Calculated properties

PBEsol on r²SCAN+rVV10 geometries predicts that TiO<sub>2</sub> in the rutile structure with Ti partially replaced by Y and V (1 and 1, respectively, in 16 formula units) (stress-free P1 cell, most stable atomic arrangement found, axes from the ideal rutile unit cell (a ≤ b)) (remark: not checked against measurements; the rutile cell can't hold a distortion that may lower it) has a mean Born dynamical charge of yttrium in the a direction of 4.08 e, an average Born effective charge of Y along the b axis of 4.07 e, an average Born effective charge of Y along the c axis of 5.38 e, a mean Born dynamical charge of oxygen in the a direction of -2.94 e, an average Born effective charge of O along the b axis of -2.94 e and an average Born effective charge of O along the c axis of -3.59 e.